amorphous HfO2 bearing 6.7 fluorine atoms per square nanometer, reaction MoO2Cl2 → MoO2Cl* + Cl* at a full inhibitor layer of butanethiol (bound by BuSH + F* → C4H9S* + HF; 4.2 per nm²), less one molecule per cell,, simulation cell cross-section 1.19 nm² by rev-vdW-DF2//r2SCAN+rVV10 (remark: not checked against measurements; one patch of a glass that a learned potential made; other bonds change too; the slab has a lower form) → ΔE_rxn (separated reactants → adsorbed products) -0.64 eV
bare tungsten(110), reaction Mo(NtBu)2(NMe2)2 → Mo(NtBu)2(NMe2)* + NMe2* (Mo(NtBu)2(NMe2)2 = bis(tert-butylimido)bis(dimethylamido)molybdenum) at a full inhibitor layer of aniline (bound by aniline → C6H6N* + ½ H2; 2.7 per nm²), simulation cell cross-section 1.48 nm² by r2SCAN+rVV10 (remark: not checked against measurements) → ΔE_TS (vs. separated reactants) 1.52 eV, E_a from the adsorbed state 2.60 eV, shift of the transition-state energy by the inhibitor, inhibited less uninhibited surface, each at its best site 6.96 eV, ΔE_rxn (separated reactants → adsorbed products) -0.30 eV
pristine TiN(100), reaction RuO4 → RuO3* + O* at a full inhibitor layer of iodoethane (bound by EtI → C2H5* + I*; 1.7 per nm²), less one molecule per cell,, simulation cell cross-section 1.78 nm² by r2SCAN+rVV10 (remark: not checked against measurements; its electronic state is in doubt; other bonds change too) → ΔE_rxn (separated reactants → adsorbed products) -8.17 eV
amorphous SiO2 with 4.1 OH per nm², bis(N,N'-diisopropylacetamidinato)cobalt adsorbed, 1.45 nm² cell by transition-state theory on HSE06-D3(BJ)//r2SCAN+rVV10 (remark: not checked against measurements; one patch of a glass that a learned potential made; the slab has a lower form) → Arrhenius E_des for intact molecular desorption at 250 °C 1.42 eV, log10[k_des,mol (s⁻¹)] at 150 °C 4.1, log10[k_des,mol (s⁻¹)] at 250 °C 7.4, log10[k_des,mol (s⁻¹)] at 350 °C 9.6, log10[k_des,mol (s⁻¹)] at 450 °C 11.1
1 ML H(fcc)/Ru(0001), tetrakis(dimethylamido)hafnium adsorbed, simulation cell cross-section 1.01 nm² by r2SCAN+rVV10 → adsorption-induced change in cell dipole moment, positive with the positive end outward 0.55 e Å, Φ(with adsorbate) − Φ(without adsorbate) -0.98 eV, zero-point correction to the adsorption energy, ΔE_ZPE 0.04 eV, entropy of adsorption in the harmonic approximation at 250 °C and 1 bar -236 J/(mol K)